Simulation summary

Compound, Symmetry, System, Method, Remark, Result
ScZrRuGa, P4mm, "(110) surface, 11.5 Å film", GGA-PBEsol, -, density of states within about 0.2 eV of the Fermi energy 0.650 states/eV per atom
Ga2GeO, Fdd2, -, r²SCAN, doubtful: a label or description may not fit the structure that was computed, a 7.170 Å; cell length b 7.165 Å